At the DFT-r2SCAN level, a Bi_In center in wurtzite InN shows a Q_Bader(Bi), q = +2 of 1.86 e.